Computed values

We ran PET-OMat-S (machine-learned potential) on a neutral N vacancy (V_N) (next to 1 Ge, 1 Si and 2 Sn) in orthorhombic Sn3GeSi2N8 (Imm2) (vs. pure elements, 28 atoms/cell) and found that its formation energy is 1.23 eV. When Sn substituting for Ti (next to 3 C and 3 N) in Ti3CN2 (P-3m1) (1 in 12) is calculated with PET-OMAD-S (machine-learned potential), the substitution energy is 6.54 eV. When Li on the Ag site (Li_Ag) in L12 AgAu3 (Pm-3m) (substituted fraction x = 1/8) is calculated with PBEsol, the substitution energy is -1.22 eV. We ran PBE+D3 on the (010) surface of SiO2 (Pna21) (14.3 Å film) and found that its ionization potential is 8.12 eV. In experiments on SiO2 (amorphous), the ionisation energy is 9.4 eV.